Simulation summary

With r²SCAN+rVV10, we obtain for initially bare Cu2O(111), after adsorbing 9.7 HBr per nm² (1.24 nm² cell) (remark: a rebuilt layer, which a real surface needn't reach; from a provisional projection) a mean ICOHP of the intact back bonds to Cu before the modification (surface O bonded to 1 H of the added atoms) of -3.25 eV and a mean ICOHP of the intact back bonds to Cu after the modification (surface O bonded to 1 H of the added atoms) of -2.51 eV.